Computed values

compound & symmetry & theory & energy of formation [eV per atom] & expt. \\
\hline
NbMnRh2 & Pmmn & DFT (r2SCAN) & -0.47 & - \\
Rh$_{4}$B$_{3}$ & R-3m, #166 & DFT (r2SCAN) & -0.40 & - \\
Ni$_{6}$RhPt$_{3}$ & P2$_{1}$/m, #11 & DFT (r2SCAN) & -0.05 & - \\
Bi(CO$_{3}$)F & P-62m, #189 & DFT (r2SCAN) & -1.68 & - \\
PbPt2O4 & P-1 & DFT (r2SCAN) & -0.86 & - \\
Mg$_{6}$HgPb$_{2}$ & P-62m, #189 & DFT (r2SCAN) & -0.16 & - \\
NiRhAsO$_{6}$ & P-31c, #163 & r2SCAN+U & -1.13 & - \\
Cu(O2)(SeO3) & P21/c & DFT (r2SCAN) & -0.52 & - \\
Rb2HfBrCl5 & I4mm & r2SCAN+rVV10 & -2.28 & - \\
HfNb$_{2}$Au & P4mm, #99 & DFT (r2SCAN) & -0.20 & - \\
La$_{5}$Co$_{2}$Au & I4/mcm, #140 & DFT (r2SCAN) & -0.21 & - \\
Mn$_{3}$CoPt$_{12}$ & P4/mmm, #123 & DFT (r2SCAN) & -0.41 & - \\
Sc$_{4}$OsCu$_{2}$Ga & R-3m, #166 & DFT (r2SCAN) & -0.47 & - \\
Ca$_{11}$GaP$_{9}$ & Iba2, #45 & DFT (r2SCAN) & -1.31 & - \\
Mg$_{4}$IrPd$_{3}$ & P4/mmm, #123 & DFT (r2SCAN) & -0.64 & - \\
CuSO4·H2O & P-1 & r2SCAN+U & -1.28 & formation enthalpy -1084 kJ/mol for CuSO4(H2O) (298.15 K) \\
Pd$_{8}$CuTe$_{2}$ & Immm, #71 & DFT (r2SCAN) & -0.20 & - \\
Ca$_{2}$PtIn$_{3}$ & P6$_{3}$/mmc, #194 & DFT (r2SCAN) & -0.69 & - \\
LaNiAs$_{2}$ & P4/nmm, #129 & DFT (r2SCAN) & -1.00 & - \\
KZn2(HPO4)(PO4) & P-1 & DFT (r2SCAN) & -2.14 & - \\
Sc$_{2}$V$_{4}$Cu$_{3}$C$_{3}$ & C2/c, #15 & DFT (r2SCAN) & -0.45 & - \\
Cs2VSe2S & C2/m & r2SCAN+rVV10 & -1.35 & - \\
ZrAl$_{2}$Ge & I4/mmm, #139 & DFT (r2SCAN) & -0.47 & - \\
Au$_{4}$Be$_{3}$ & I4/mmm, #139 & DFT (r2SCAN) & -0.12 & - \\